ZrS2 (P-3m1) by PBE+D3(BJ) => lowest optical phonon at the zone centre (negative if imaginary) 159.0 cm⁻¹